When CuNi3O4 in Fmmm is calculated with r²SCAN-L (remark: doubtful: it includes the strain energy of another functional's geometry), the energy of formation is -1.0 eV per atom.